Within DFT (PBEsol), As3 Cd4 Rb1 (C2/m, monoclinic) is found to have a density of states within about 0.4 eV of the Fermi energy of 0.082 states/eV per atom.
Within DFT (r2SCAN), As1 Cu1 Na1 (P6₃/mmc, hexagonal) is found to have a density of states within about 0.4 eV of the Fermi energy of 0.549 states/eV per atom.
Within DFT (r2SCAN), a tungsten substitutional on hafnium (W_Hf) in C1 Hf1 N2 Ti2 (P3m1, trigonal) (site fraction 1/4) is found to have a density of states within about 0.4 eV of the Fermi energy of 0.364 states/eV per atom.
HfZr7C8 (C2/m) was studied in r2SCAN+rVV10, where its density of states within about 0.4 eV of the Fermi energy equals 0.138 states/eV per atom.
Within LAK, BaTiTe3 (P63/mmc) is found to have a density of states within about 0.4 eV of the Fermi energy of 0.374 states/eV per atom.
Within DFT (PBEsol), La1 Ni1 Si1 (I4₁md, tetragonal) is found to have a density of states within about 0.4 eV of the Fermi energy of 0.781 states/eV per atom.
A germanium substitutional on silicon (Ge_Si) in Hf1 Si1 V1 (P4/nmm, tetragonal) (site fraction 1/8) was studied in SCAN, where its density of states within about 0.4 eV of the Fermi energy equals 0.455 states/eV per atom.
Within optB88-vdW, VWMoSi6 (Fmm2) (remark: doubtful: the average over energy may be far from the value at the Fermi level itself, and can even change the other way) is found to have a density of states within about 0.4 eV of the Fermi energy of 0.295 states/eV per atom.
Within rev-vdW-DF2, Si4Ge3Sn (P3m1) is found to have a density of states within about 0.4 eV of the Fermi energy of 0.124 states/eV per atom.
Bi substituting for Ge in simple cubic Ge (Pm-3m) (1 in 32) was studied in DFT (PBE), where its density of states within about 0.4 eV of the Fermi energy equals 0.487 states/eV per atom.
A neutral platinum vacancy (V_Pt) in fcc platinum (27-atom supercell) was studied in PW91, where its density of states within about 0.4 eV of the Fermi energy equals 1.470 states/eV per atom.
Within GFN1-xTB (tight binding), Se substituting for S (3-fold site) in Mo6SnS8 (R-3) (12.5% Se) is found to have a density of states within about 0.4 eV of the Fermi energy of 0.602 states/eV per atom.
Ba2 O6 Sb1 Ta1 (P4/mmm, tetragonal) was studied in DFT (PBEsol), where its density of states within about 0.4 eV of the Fermi energy equals 0.122 states/eV per atom.
Ag1 Li1 Sb2 Sn1 (P4̄m2, tetragonal) was studied in WC, where its density of states within about 0.4 eV of the Fermi energy equals 0.198 states/eV per atom.
Within DFT-LDA, TiWAlC (P-3m1) is found to have a density of states within about 0.4 eV of the Fermi energy of 0.370 states/eV per atom.
A neutral copper monovacancy (V_Cu) in Al2 Cu1 Ti1 (P4/mmm, tetragonal) (32-atom supercell) was studied in DFT-LDA, where its density of states within about 0.4 eV of the Fermi energy equals 0.493 states/eV per atom.
An arsenic substitutional on germanium (As_Ge) in C1 Ge1 Si6 (Pm, monoclinic) (site fraction 1/4) was studied in GFN1-xTB (tight binding), where its density of states within about 0.4 eV of the Fermi energy equals 0.159 states/eV per atom.
TiTaSi4 (C2) was studied in r2SCAN+SOC, where its density of states within about 0.4 eV of the Fermi energy equals 0.377 states/eV per atom.
Within rSCAN, N2 Ta1 W1 (P3m1, trigonal) is found to have a density of states within about 0.4 eV of the Fermi energy of 0.606 states/eV per atom.
A neutral Sb vacancy (site 5 of 5) in AlSb (P1) (30-atom cell) was studied in DFT (PBEsol), where its density of states within about 0.4 eV of the Fermi energy equals 0.426 states/eV per atom.
Neutral interstitial hydrogen (Hᵢ) in Be1 Ni1 (P4/mmm, tetragonal) (biaxially strained by -0.8% in the (001) plane, cell of 32 atoms) was studied in DFT (PBE), where its density of states within about 0.4 eV of the Fermi energy equals 0.389 states/eV per atom.
Within LAK, a neutral C interstitial in RuO2 (P42/mnm) (24-atom cell) is found to have a density of states within about 0.4 eV of the Fermi energy of 0.462 states/eV per atom.
A tungsten substitutional on zirconium (W_Zr) in ordered Hf₀.₂₅Zr₀.₂₅Ti₀.₅N (Pmmm, orthorhombic) (site fraction 1/4) was studied in DFT (PBEsol), where its density of states within about 0.4 eV of the Fermi energy equals 0.388 states/eV per atom.
Within revPBE+D3(BJ), a neutral germanium monovacancy (V_Ge) in C2 Ge1 Pb3 (P3m1, trigonal) (24-atom supercell) is found to have a density of states within about 0.4 eV of the Fermi energy of 0.225 states/eV per atom.